free monolayer of h-BN, one impact of a neutral 25 eV Ne atom, incident along the normal, on a line that passes 0.71 Å from B at the top and 0.73 Å from N at the top, slab at 0 K, depths below the host's highest atom, negative above it | r2SCAN molecular dynamics (remark: one trajectory, not a mean) | distance from the projectile to its nearest atom (at 0.8 fs) 3.01 Å | distance from the projectile to its nearest atom (at 5 fs) 2.38 Å | distance from the projectile to its nearest atom (at 9.3 fs) 1.79 Å | distance from the projectile to its nearest atom (at 14.7 fs) 1.26 Å | distance from the projectile to its nearest atom (at 35.5 fs) 2.37 Å | distance from the projectile to its nearest atom (at 52.9 fs) 3.14 Å
free-standing ZrO2 slab (parent phase: polar orthorhombic Pca21, orientation: (011), cation layers: 8), polarization along c, per 38 Å² cell: 4 H2O on each side, 1 H⁺ removed from the positive side and added to the negative side | PBEsol on r2SCAN+rVV10 geometries (remark: not checked against measurements; the bare film is only metastable) | energy change from the bare film (per cell, taking up H2O, negative if favorable) -10.006 eV
Ge(100)-(2×1), with one OH and one H on each dimer, and every OH on the same side of the row, band of the bend of OH bonded to Ge (mixed with the antisymmetric N-C stretch of CH3 bonded to N; rock of CH3 bonded to N; one mode per cell) at the reacting site after the step O-H* + Hf(NMe2)4 → O-Hf(NMe2)3* + HNMe2, 1.3 nm² cell | PBEsol (remark: not checked against measurements; another conformer than in r2SCAN+rVV10; the product may have lower forms) | infrared intensity (per cell, field normal to the surface) 35 km/mol
a-In–Ga–Zn–O with cation ratio In:Ga:Zn = 2:3:1, O atom (neighbours Ga at 1.90 Å (which has 4 O), Zn at 2.03 Å (4 O), In at 2.08 Å (4 O), In at 2.41 Å (5 O); 2.58 Å from the defect) at an O vacancy (charge +2; the missing O was bonded to 4 In; nearest metals In at 2.0 Å, In at 2.3 Å, In at 2.3 Å, In at 2.4 Å and Ga at 3.8 Å), broadening of 1 eV, energy axis shifted so the ZnO peak matches experiment | LAK with a full core hole on r2SCAN geometries (remark: not checked against measurements; a learned potential made the glass; includes a lasting rearrangement of the glass) | peak cross-section of the O K-edge absorption (1st of 2 peaks) 1.01 Mb | peak cross-section of the O K-edge absorption (2nd of 2 peaks) 1.03 Mb
Zr-substituted 2H-MoS2 (P63/mmc, 12.5% of the Mo sublattice, 2.3×10²¹ dopants/cm³), ordered uncharged dopants in a bulk layered crystal, r2SCAN+rVV10-optimized lattice of the undoped material, spin-orbit effects ignored | LAK on r2SCAN+rVV10 geometries (remark: not checked against measurements) | shift on doping of the lowest level into which the conduction band edge splits 0.090 eV | spectral weight of the lowest level into which the conduction band edge splits 66 % | shift on doping of the second-lowest level into which the conduction band edge splits 0.200 eV | spectral weight of the second-lowest level into which the conduction band edge splits 19 %
non-crystalline Al2O3 with F, in reconstructed form, one impact of a neutral 25 eV Ar atom, normally incident, offset 0.1 Å from the centre of the widest interatomic gap at the top, straight-line path 0.39 Å from the Al 1.4 Å below the top and 1.55 Å from the O 0.9 Å below the top, Ts = 0 K | r2SCAN molecular dynamics (remark: one trajectory, not a mean; a learned potential made the glass) | greatest recoil energy of any of the slab's F atoms 0.28 eV
polar Pca2₁ ZrO2 with cation-site fractions of 6.25% Sc and 6.25% V, fully relaxed, one Zr28Sc2V2O64 SQS, uniform shift-across (SA) switching path through Pbcm, O passing through the cation planes | LDA (remark: not checked against measurements) | switching barrier 97.6 meV per formula unit | energy of the reversed state relative to the start, with the dopants left in place 3.8 meV per formula unit | spontaneous polarization (half the charge switched along c) 76.5 μC/cm²
reaction TaCp2N* → TaCpN* + (Cp)* on N-terminated ε-TaN(10-11) | optB88-vdW//rev-vdW-DF2 (remark: the same calculation in rev-vdW-DF2 missed its lab check; an adsorbate's ring lies on the surface, and has nearly left its metal) | activation barrier from the adsorbed reactant 0.22 eV
HCl adsorbed on Ru/Si-terminated CsCl-type RuSi(110) precovered with 6.2 P per nm², 0.97 nm² surface supercell | RPBE//rev-vdW-DF2 (remark: the same calculation in rev-vdW-DF2 missed its lab check on clean surfaces; it binds differently on the clean surface) | change in adsorption energy from the clean surface (positive if weaker) -0.09 eV
shorted metal-ferroelectric-metal structure of Pca2_1 Hf0.5Zr0.5O2(001) with W(110) as top and bottom electrodes, 8 cation planes thick, ordered alloy, bcc W strained to fit the film, abrupt single-domain model, polarization counted from cubic fluorite, with Nb in place of the metal of the electrode's first plane at its top interface, at the bottom electrode | RPBE on r2SCAN+rVV10 geometries (remark: the same calculation in r2SCAN+rVV10 missed its lab check; includes any change in the interface's bonding) | change in the electron barrier on polarization switching (pointing away from the electrode minus toward it) -0.54 eV
gas-phase abstraction Mo(PhMe)2 + CH3 → Mo(cyclo[C(CH2)CHCHCHCHCH])(PhMe) + CH4 | PW6B95-D3(BJ)//ωB97X-D3(BJ) (remark: the same calculation in ωB97M-V missed its lab check on activation energies) | activation enthalpy at 298 K (from separated reactants, doublet path) 38.5 kJ/mol
Mg3CdTe4 in P-43m, interstitial Li, an ordered alloy | HSE06 (remark: the guest may have taken a host atom's site; this charge state isn't settled) | distance from the Li atom to its nearest neighbour, Te (charge -1) 2.65 Å
wurtzite GaN in P63mc, Pd on the Ga site (PdGa), charge 0, spin 3/2, about C3v symmetry, nucleus: N with 3 Ga at 1.93 to 1.94 Å and 1 Pd at 2.09 Å, 2.09 Å from the atom with the most spin, mean of 4 alike | HSE06 | net p spin on the atom (in its PAW sphere) 0.217 electrons
polar Pca2₁ HfO2 containing Gd on 12.5% of cation sites together with compensating O-site vacancies on 3.12% of O sites, (001) epitaxial film, biaxial strain of +2%, alloy modelled by one Hf28Gd4O62 SQS, spatially uniform switching via a tetragonal structure | r2SCAN+rVV10 (remark: not checked against measurements; the tetragonal structure is distorted; the reversed state isn't stable) | barrier to reach the tetragonal phase 33.7 meV per formula unit
the reaction Al(CH3)3* → Al(CH3)2* + CH3* on Mo(321) precovered with 3.6 N(CH3)2 per nm², 1.11 nm² cell | harmonic transition-state theory on RPBE//rev-vdW-DF2 (remark: the layer rearranges into a higher form than its reference, and a lower one may exist; may be too fast, as any rise to the separated fragments isn't counted) | log10 of the reaction probability per collision from the gas (300 °C, if the layer doesn't block it) -24.3
In–O bond cleavage in In(OH)2(H2O)-OIn(OH)2(H2O) (a cluster model of In2O3) by HF in aqueous solution, 1 M etchant, 3 more waters treated explicitly, bond from the metal to the incoming group forms first | r2SCAN-D4/SMD//B3LYP-D4 (remark: this method missed its lab check; the change with temperature is unreliable; the metal has fewer neighbors than in many solids, so may react far more easily than its film; the metal may hold too few waters; ωB97M-V's barriers on metals are below measured ones; forms with a further bridge, which can be much lower, were left out) | log10 of the Eyring rate per bond in s⁻¹ (80 °C, 1 mol/L of etchant) 7.7